Cu5Al3 (space group P3m1); PET-OMat-S (machine-learned potential); compression modulus: 116 GPa
V2Re7 (space group P-3m1), -1.6% (0001) biaxial strain; LDA (VWN); average DOS within approximately ±0.2 eV of the Fermi level: 0.808 states/eV per atom
CaCu3O4 (space group Cmmm); PBEsol+DMFT; largest screened d-shell local moment in the paramagnetic phase: 0.472 μ_B; maximum instantaneous local moment of a d shell: 0.912 μ_B; quasiparticle mass renormalization: 3.612
Fe2CrCSn (space group P4/mmm), +2% biaxial strain in the (001) plane, other dimensions held; PBEsol; mean nearest-neighbour distance: 2.107 angstrom; distance from chromium to the closest atom in its first coordination shell: 1.936 angstrom; first-shell Cr bond distance (max.): 1.936 angstrom